Simulation summary

(010)-oriented intermetallic VPd11 surface (Cmmm, No. 65), slab thickness = 17.4 Å / r2SCAN / density of states within about 0.2 eV of the Fermi energy 1.184 states/eV per atom
tantalum selenide (TaSe2) (R-3m, No. 166), 2D sheet, 4L / HSEsol / density of states within about 0.2 eV of the Fermi energy 0.461 states/eV per atom
intermetallic BaMg, film with its surfaces parallel to the (101) planes, thickness ≈ 12 Å, La substituted for the outermost Ba / PBEsol / density of states within about 0.2 eV of the Fermi energy 1.225 states/eV per atom
indium selenide (In2Se) (P63/mmc, No. 194), (0001) surface, slab thickness = 16.9 Å / LDA / density of states within about 0.2 eV of the Fermi energy 0.289 states/eV per atom
Cu2SiSe3 (Imm2, No. 44) / vdW-DF3-opt1 / density of states within about 0.2 eV of the Fermi energy 0.101 states/eV per atom
Mg2Ir3Zn3 (Amm2), (010) surface, 17.8 Å film / HSE06 / density of states within about 0.2 eV of the Fermi energy 0.270 states/eV per atom
Y2Ni2Sn, (010) film, about 11 Å thick, with Pd for the outermost Ni / HSE06 / density of states within about 0.2 eV of the Fermi energy 0.452 states/eV per atom
Rh2CoSe6, (100) film, about 9 Å thick (on the ordered crystal's own axes), with S for the outermost Se / PBEsol (remark: doubtful: the average over energy may be far from the value at the Fermi level itself, and can even change the other way) / density of states within about 0.2 eV of the Fermi energy 0.763 states/eV per atom
(100)-oriented intermetallic Rh2PtIn surface (I4/mmm, No. 139), slab thickness = 4.0 Å / PBEsol / density of states within about 0.2 eV of the Fermi energy 1.463 states/eV per atom
Cr3CN (Cmcm, No. 63) / PBEsol / density of states within about 0.2 eV of the Fermi energy 0.906 states/eV per atom / shear modulus (VRH average) 144.6 GPa / Hill-averaged Young's modulus 381.1 GPa / ν_VRH 0.318 / longitudinal sound velocity vl (polycrystalline) 8.753 km/s / aggregate shear-wave velocity VS 4.521 km/s
intermetallic Ag3Sn, film with its surfaces parallel to the (0001) planes, thickness ≈ 7 Å, In substituted for the outermost Sn / PBEsol (remark: doubtful) / density of states within about 0.2 eV of the Fermi energy 0.525 states/eV per atom
Ag3Al (C2/m), (100) surface, 8.0 Å film / PBEsol (remark: doubtful: the cells may differ in a second way, such as a distortion that only some of them made, so their differences needn't come from the stated change) / density of states within about 0.2 eV of the Fermi energy 0.343 states/eV per atom